Q: What does transition-state theory on optB88-vdW//r²SCAN+rVV10 give for the reaction MoOF4 → MoOF3* + F* (opening one of the surface's Si-Si bonds) on H-passivated Si(100)-2×1 with each dimer atom bonded to one H (1.18 nm² cell, gas at 10 Pa) (remark: r2SCAN+rVV10 missed its lab check on sticking probabilities; a lower path may exist; a spin crossing wasn't calculated; a structure isn't fully relaxed; an electron probably moves on adsorption; with estimated vibrations)?
A: The log10 of the rate constant of the reaction from the adsorbed state in s⁻¹ (250 °C) is 1.0.